Calculations on AcAlSi(100) [Imma] with r2SCAN yield a work function of 3.07 eV.
Calculations on HfV2(301) [I4_1/amd] with r2SCAN yield a specific surface energy of 2.25 J/m².